clean Al(111), F atom (bonded to 2 Al of the surface) of the adsorbed product of the step MoF6 → MoF5* + F*, surface coverage 0.91 nm⁻²
functional: r2SCAN on r2SCAN+rVV10 geometries
remark: the product may have lower forms
ground-state partial charge on F from Bader analysis: -0.98 e
Bader atomic charge q(F) in the core-hole final state, hole charge counted: -0.20 e
Bader electrons gained by the adsorbate upon core-hole creation (overestimates the charge transfer): 0.29

Ru(0001), with a quarter layer of O in hcp hollows (2×2), F atom (in C4F5; bonded to C; F-C 1.31 Å) of reacted hexafluorobutadiene (split into F (on Ru) and C4F5 (on O and Ru)), coverage 0.99 per nm²
functional: r2SCAN on r2SCAN+rVV10 geometries
remark: other products may be lower
ground-state partial charge on F from Bader analysis: -0.63 e
Bader atomic charge q(F) in the core-hole final state, hole charge counted: 0.04 e
Bader electrons gained by the adsorbate upon core-hole creation (overestimates the charge transfer): 0.78

4H-silicon carbide (space group P63mc, hexagonal), F_C–V_C center, 4H polytype, charge +3, on the C site with 4 Si at 1.89 Å and the C site with 4 Si at 1.88 to 1.90 Å, atom: F with 3 Si at 1.83 to 2.28 Å, part of the defect
functional: r2SCAN
remark: the vacancy's electrons may be shared out unevenly
ground-state q_Bader(F): -0.93 e

added fluorine atom in amorphous Ru50Ta50, in one cell, at the highest saddle of the easiest endless path, with nearby atoms Ta 2.08, Ta 2.08, Ta 2.17, Ta 2.57, Ta 2.63 Å away
functional: r2SCAN
remark: a learned potential made the glass
Bader charge on F: -0.85 e
approximate partial molar volume of fluorine (per atom): 9.9 Å^3
max. host atom displacement (Ta moves most): 0.77 Å

α-cristobalite SiO2(101) with 4.9 single silanols per nm², F atom (in F5W; bonded to W; accepting an H bond from O; one of 5 alike) of the adsorbed product of the step O-H* + WF6 → O-WF5* + HF, coverage 0.61 per nm²
functional: r2SCAN on r2SCAN+rVV10 geometries
remark: the product may have lower forms
ground-state partial charge on F from Bader analysis: -0.61 e
full span of initial-state F 1s XPS shifts within the set of like atoms (highest − lowest): 0.48 eV

diamond-cubic Ge (space group Fd-3m), C on Ge's site next to interstitial F, at the measured lattice, charge +1, atom: F with 2 Ge at 1.88 to 1.94 Å, part of the defect
functional: r2SCAN
ground-state q_Bader(F): -0.76 e

monoclinic ZrO2 (space group P21/c), F on O's site next to interstitial F, charge 0, on the O site with 3 Zr at 2.05 to 2.16 Å, atom: F with 3 Zr at 2.20 to 2.35 Å, 1 F at 2.24 Å and 5 O at 2.39 to 2.63 Å, part of the defect
functional: r2SCAN
ground-state q_Bader(F): -0.80 e

bare CoSi2(111), ending in a Si-Co-Si trilayer, F atom (bonded to Si of the surface; one of 2 alike) of reacted MoF6 (split into F4Mo (on Co and Si) and 2 × F (on Si)), coverage 0.91 per nm²
functional: r2SCAN on r2SCAN+rVV10 geometries
remark: other products may be lower
ground-state partial charge on F from Bader analysis: -0.85 e
Bader atomic charge q(F) in the core-hole final state, hole charge counted: -0.08 e
Bader electrons gained by the adsorbate upon core-hole creation (overestimates the charge transfer): 0.34

pristine RuAl(110), F atom (in F4W; bonded to W, and to Ru of the surface) of reacted WF6 (split into F4W (on Al and Ru) and 2 × F (on Al and Ru)), surface coverage 1.00 nm⁻²
functional: r2SCAN on r2SCAN+rVV10 geometries
remark: other products may be lower
ground-state partial charge on F from Bader analysis: -0.66 e
Bader atomic charge q(F) in the core-hole final state, hole charge counted: -0.03 e
Bader electrons gained by the adsorbate upon core-hole creation (overestimates the charge transfer): 0.68

tantalum nitride (TaN) (space group P-62m, hexagonal), fluorine trapped by the nitrogen vacancy, fluorine with 5 Ta in its first coordination shell
functional: r2SCAN
Bader charge on F: -0.87 e
fluorine atomic volume V from Bader partitioning: 8.6 Å^3

titanium aluminide (TiAl) (space group P4/mmm, tetragonal), fluorine trapped by the aluminum vacancy, fluorine with 4 Ti in its first coordination shell
functional: r2SCAN
remark: run without spin, though r2SCAN would give the crystal moments
Bader charge on F: -0.87 e
fluorine atomic volume V from Bader partitioning: 10.4 Å^3

bare Si(100), with buckled dimers (p(2×2)), F atom (bonded to C; one of 6 alike) of intact adsorbed hexafluorobutadiene, coverage 0.85 per nm²
functional: r2SCAN on r2SCAN+rVV10 geometries
ground-state partial charge on F from Bader analysis: -0.66 e
Bader atomic charge q(F) in the core-hole final state, hole charge counted: 0.05 e
Bader electrons gained by the adsorbate upon core-hole creation (overestimates the charge transfer): 0.38
full span of initial-state F 1s XPS shifts within the set of like atoms (highest − lowest): 0.27 eV